Computed values

PBEsol predicts that C diffusion along the (21-31) twin boundary in hcp Ru (remark: the same calculation in r2SCAN missed its lab check) has a Q ∥ [-12-1-3] (incl. any defect formation) of 0.53 eV, an activation energy including any defect formation (in the plane, perpendicular to [-12-1-3]) of 1.50 eV, a minimum activation energy over directions, referenced to bulk diffusion of -1.05 eV and an activation enthalpy of s·δ·Dgb relative to volume diffusion, lowest-energy direction of -2.61 eV.
rev-vdW-DF2 gives MoO2I2 on the (321) surface of molybdenum precovered with 7.2 CH3 species per nm² (cell cross-section 1.11 nm^2) (remark: the layer rearranges into a higher form than its reference, and a lower one may exist; the search may have missed a lower arrangement of the layer) a shortest bond from adsorbate Mo to surface Mo of 2.69 angstrom, a minimum adsorbate–surface I–Mo distance of 2.80 angstrom, a minimum adsorbate–surface O–Mo distance of 2.02 angstrom, a maximum Mo-I bond length within the adsorbate of 2.84 angstrom and a maximum Mo-O bond length within the adsorbate of 2.08 angstrom.
optB88-vdW//rev-vdW-DF2 predicts that *SiHI3 → *SiHI2 + *I on the Co/Si-terminated CoSi2(110) facet (remark: the same calculation in rev-vdW-DF2 missed its lab check; an earlier saddle may be higher; it probably has a faster way to split; no saddle, and the path may rise further) has an Ea along the proposed path (from the adsorbed reactant) of 0.21 eV and a highest energy on the proposed pathway, relative to the vapor-phase reactant of -0.94 eV.
r2SCAN predicts that the bound N–vacancy pair, with the vacancy on the Mo site, in Mo2C (Pbcn, No. 60) (N with 5 Mo in its coordination shell, host C pushed out of the lattice sites) (remark: rough, from a coarse k-mesh) has a trace of the relaxation volume tensor of 0.0 Å3.
optB88-vdW//rev-vdW-DF2 gives the reaction SiHCH3* → CH3* + SiH* on Ni/Si-terminated NiSi(010) (axes b < a < c) (remark: not checked against measurements) a ΔE_rxn (species adsorbed separately) of -0.06 eV.
HSE06 on r²SCAN geometries predicts that arsenic-doped R3m InGaZnO4 with a dopant concentration of 1.4×10²¹ cm⁻³ (11.1% of the zinc sites) (crystal with distinct Ga and Zn layers, neutral supercell doping, frozen undoped r2SCAN lattice, site point group 1, scalar-relativistic (no SOC)) (remark: not checked against measurements; another form is close in energy, and other methods may prefer it) has an εF − εc for the undoped host with a jellium background at matched electron concentration of 1.374 eV.
HISS gives Mo on Si's site in 3C-SiC (F-43m) (net spin 1 μB at charge +1 and 2 μB at charge 0) (remark: such values missed their lab check) a vertical emission energy for radiative capture of an electron by the defect in charge state +1 of 1.00 eV, an E_abs for electron photoemission to the conduction band from q = 0 (vertical) of 1.73 eV, a vertical photoluminescence energy for hole capture at charge 0 of 1.03 eV and a vertical excitation energy from the VBM to the defect level, initial charge state +1 of 1.76 eV.
ωB97M-V//ωB97X-D3(BJ) predicts that the gas-phase dissociative electron attachment e⁻ + SeCl(NiPr2) → Se(NiPr2)⁻ + Cl (remark: not checked against measurements) has a thermochemical onset at 0 K of 1.21 eV.
optB88-vdW//rev-vdW-DF2 predicts that the reaction Si3H8* → SiH3SiH2* + SiH3* on Si-terminated MnP-type RhSi(011) (axes b < a < c) precovered with 4.4 PF3 per nm² (cell cross-section 1.58 nm^2) (remark: the same calculation in rev-vdW-DF2 missed its lab check on clean surfaces' barriers; an adsorbed state may be short-lived; only an estimate, as no saddle converged) has a reverse barrier height, Eb,rev, from products at infinite separation on the surface of 1.00 eV.
r²SCAN + Landauer transport gives the boundary in a bicrystal of WC-type TaN twinned on (44-83) (remark: this method missed its lab check on pure metals' clean boundaries; a lower structure may exist; sensitive to the cell, as the crystal has few channels) an area-normalized resistance of 73.0 fΩ m², a mean probability of electron backscattering at the interface of 71.1 % and a Landauer conductance per unit cross-sectional area of 0.009738 ×10¹⁵ S/m².
r²SCAN-D4//ωB97X-D3(BJ) predicts that the gas-phase dissociation BMe2Ph → BMePh + CH3 (remark: not checked against measurements) has an energy required to break the bond at T = 0 K of 4.07 eV.
HSE06 on r²SCAN geometries predicts that an O atom (neighbours Zn at 1.83 Å (which has 3 O), Zn at 1.89 Å (4 O), Zn at 2.00 Å (4 O); 2.74 Å from the defect) at an O vacancy (charge +1; the missing O was bonded to 2 In and 2 Zn; nearest metals Zn at 2.1 Å, In at 2.1 Å, Zn at 2.2 Å, In at 2.3 Å and Ga at 3.7 Å) in amorphous In-Ga-Zn-O (In:Ga:Zn = 5:1:6) (remark: a learned potential made the glass; the structure isn't a minimum in HSE06; it may ionize in a larger cell; this form is never the stable one in HSE06) has a local s spin magnetization inside the PAW sphere of 0.006 electrons and a p-orbital spin population in the atom's PAW sphere of 0.027 electrons.